Simulation summary

Formula  Symmetry  Case  Method  Remark  ¹¹B isotropic HFCC [MHz]  ¹¹B anisotropic hyperfine constant b (A∥ = a + 2b) [MHz]  e²qQ/h for ¹¹B [MHz]  net spin within the atom's Voronoi cell [electrons]
BN  F-43m  S<sub>N</sub>-v<sub>N</sub> complex, charge +1, spin 1/2, about Cs symmetry, nucleus: B with 3 N at 1.54 to 1.66 Å and 1 B at 2.00 Å, 2.71 Å from the atom with the most spin  DD-PBE0 on HSE06 geometries  a lower, rearranged state exists  66.7  9.47  0.78  0.104